| Compound | Symmetry | System | Theory | Remark | Result |
|---|---|---|---|---|---|
| gas-phase dissociative ionization e⁻ + MeNHNH2 → NH2NHCH2⁺ + H + 2 e⁻ | - | parent molecule: methylhydrazine | ωB97M-V//ωB97X-D3(BJ) | - | Eth (thermochemical, 0 K) 9.85 eV |
| gas-phase reaction e + NiClBr → NiCl + Br⁺ + 2e | - | - | r2SCAN-D4//ωB97X-D3(BJ) | not checked against measurements | Eth (thermochemical, 0 K) 15.58 eV |
| gaseous SiF3(OMe) | - | name: trifluoro(methoxy)silane | ωB97M-V//ωB97X-D3(BJ) | not checked against measurements | ionization energy without geometry relaxation 12.09 eV; adiabatic ionisation potential (AIP) 11.14 eV |
| aqueous conversion of [TaO(C3H7NO2)(OH)3(H2O)] (distorted octahedral, singlet, ligand bound by 1 carboxyl O, protonated at amine N) to [TaO(C3H6NO2)(OH)2(H2O)] (octahedral, singlet, ligand bound by 1 amine N and 1 carboxyl O) | - | balanced by liquid water; ligand, in any protonation state: L-alaninate | r2SCAN-D4/SMD//B3LYP-D4 with no outer waters | not checked against measurements | standard Gibbs energy change at 25 °C -5.6 kJ/mol |
| gaseous 2-C4F8⁺ | - | doublet, cation of: (E)-octafluoro-2-butene | ωB97X-D3(BJ) | - | lowest Hirshfeld atomic spin density among the C atoms 0.01; max. Hirshfeld spin on any one C atom 0.33 |
| aqueous conversion of [Cd(C6H4O2)(H2O)3] (distorted square pyramidal, singlet, ligand bound by 2 phenolic O) to [Cd(C6H5O2)(OH)(H2O)] (seesaw, singlet, ligand bound by 1 phenolic O and 1 phenolic OH, protonated at coordinated phenolic O) | - | balanced by liquid water; ligand, in any protonation state: catecholate | r2SCAN-D4/SMD//B3LYP-D4 with no outer waters | not checked against measurements | standard Gibbs energy change at 25 °C 20.8 kJ/mol |
| CaF2 | Fm-3m | fluorite structure, uniaxial tension along [100], all other stress components relaxed | r2SCAN | past the first instability in r2SCAN | lateral strain normal to both the tensile axis and [010] at 57.5% elongation 2.2 %; lateral strain normal to both the tensile axis and [010] at 60% elongation 2.9 % |
| gaseous GaF2(NH2) | - | name: amidodifluorogallium | ωB97M-V without VV10//ωB97X-D3(BJ) | - | electric dipole moment 3.29 D |
| 3L MoS2/WS2/WS2 (bottom → top, AbA CaC AbA) | - | bottom-up stacking notation, uppercase anions, strained into a commensurate 1×1 cell | HSE06 on r2SCAN+rVV10 geometries | not checked against measurements | VBM at Γ relative to the vacuum level above -5.661 eV; layer 1 character of the valence-band maximum (bottom layer = 1) 13 %; layer 2 character of the valence-band maximum (bottom layer = 1) 58 %; layer 3 character of the valence-band maximum (bottom layer = 1) 28 %; CBM energy at the K point referenced to the top-surface vacuum level -4.202 eV; wavefunction weight on layer 1 from the bottom at the conduction band edge Ec 100 % |
| H3PO4-assisted Si(NHSiH3)3-NH2 + H2O reaction (aqueous Si–N cleavage, silicon nitride cluster model) | - | 3 extra explicit H2O, [etchant] = 1 M, associative pathway | r2SCAN-D4/SMD//B3LYP-D4 | this method missed its lab check | Gibbs free energy of the product complex relative to the separated reactants at 25 °C -72.6 kJ/mol |
| clean Ru(0001) | - | reaction Ru(C6H6)(chd) → C12H13Ru* + H* (by C-H scission; Ru(C6H6)(chd) = (benzene)(1,3-cyclohexadiene)ruthenium) at a full inhibitor layer of acetylacetone (enol) (bound by Hacac → C5H7O2* + ½ H2; 2.5 per nm²), less one molecule per cell,, 1.57 nm² supercell, gas pressure 10 Pa | transition-state theory on optB88-vdW//r2SCAN+rVV10 | not checked against measurements; a spectator ligand has slipped on or left its metal; assumes that the H is carried off; its electronic state is in doubt; with estimated vibrations | log10 of the net rate per site in s⁻¹ at 150 °C, for this reaction in the absence of competing ones 0.6; log10 of the net rate per site in s⁻¹ at 250 °C, for this reaction in the absence of competing ones 0.2; log10 of the net rate per site in s⁻¹ at 350 °C, for this reaction in the absence of competing ones 0.0 |
| amorphous In-Zn oxide (In:Zn = 1:5) | - | Zn atom (neighbours O at 1.92, 2.00 and 2.06 Å; H at 1.63 Å; nearest metal Zn at 2.58 Å; 1.63 Å from the defect) at an O vacancy holding one H (charge +1; as H on metal; the missing O was bonded to 4 Zn; nearest metals Zn at 1.9 Å, Zn at 2.0 Å, Zn at 2.0 Å, Zn at 2.8 Å and Zn at 3.1 Å) | HSE06 ΔSCF on r2SCAN geometries | not checked against measurements; a learned potential made the glass; without the cell's charged background, about 0.2 eV higher per unit of positive charge | core-electron binding energy shift ΔCEBE of Zn 2p from the Zn mean in the defect-free film 0.53 eV |
| CHNH* fragmentation step giving CH* + NH* on an Al3Sc(111) slab with an Al/Sc mixed termination | - | - | rev-vdW-DF2 | not checked against measurements | reaction energy E_rxn, non-interacting separate adsorbates -0.76 eV |
| disordered RuO2 layer on Ru(0001), with 3.8 OH per nm² (a model of ruthenium's native oxide) | - | tetrakis(dimethylamido)hafnium adsorbed, 1.57 nm² supercell | r2SCAN+rVV10 | a structure isn't fully relaxed; includes a change of the surface's moments; includes a rearrangement of the surface; one patch of a glass that a learned potential made | difference in cell dipole moment, after minus before adsorption (positive if its positive end points outward) 1.12 e Å; ΔΦ_ads -1.29 eV; ZPE correction to E_ads 0.17 eV; entropy change on adsorption (harmonic approximation, 250 °C, 1 bar) -283 J/(mol K) |
| beta-Si3N4 | P63/m | H on N's site, 2c (on the threefold axis) N site, neutral, H relaxed off the site, averaged over directions | PBEsol (partly with r2SCAN force constants) + T-matrix and Boltzmann transport | the same calculation in r2SCAN missed its lab check; rough, as it's largely extrapolated to long waves; this method makes the pure crystal's conductivity far too high; rough, as an atom is too loosely held to be harmonic | lattice thermal conductivity κL (300 K, 1e21 defects/cm³) 19.9 W/m-K |
| thermal ALD of CoSi on Co/Si-terminated CoSi(100) from Co2(CO)8, then SiH3CH3 | - | doses: 10 Pa for 2 s then 100 Pa for 10 s, with 5 s purges | a mean-field microkinetic model on optB88-vdW//rev-vdW-DF2 (worse than guessing on published processes) | this model missed its lab check; growth from the precursor alone may be false; the model has no sink for the precursor's carbon, so any that stays limits growth; saturation is unsure, as dense layers rebuild the surface; self-limited growth, off the film's composition, with solid C favoured; the cycles swing, perhaps falsely, and their mean is taken | net Co growth per cycle at 100 °C 2.3 atoms/nm²; net Si growth per cycle at 100 °C 4.5 atoms/nm² |